Within HSE06@PBE, an ultrathin sheet of Mo₃S₄Se₂ (under an in-plane biaxial strain of -1%) is found to have a theoretical E_g^dir of 2.485 eV.
Within r2SCAN, Co₂Ni₃Si₁₀ (space group No. 71) is found to have a lattice parameter along the a axis of 3.770 Å, a lattice constant b of 5.339 Å, a unit-cell parameter c of 18.87 Å, a crystal density of 5.027 g/cm³, an average nearest-neighbor distance of 2.297 Å and a min. Co–1NN distance of 2.283 Å.
Within PBE, Li₂PbSn (space group No. 123) (-3% uniaxial strain parallel to [110]) is found to have a mean lateral strain ε_lat of 1.007 %.
PbGeHf₂O₆ (space group No. 123) was studied in PBE+U, where its theoretical E_g^dir equals 1.933 eV.